Computed values

BaAu2AlGa [Pmm2, No. 25], 1/1 SL; MACE-MPA-0 (machine-learned potential); Debye characteristic temperature from elastic data 192.0 K
MnRh5 [Cmmm, No. 65]; r2SCAN meta-GGA; net magnetic moment μ 0.33 μB/atom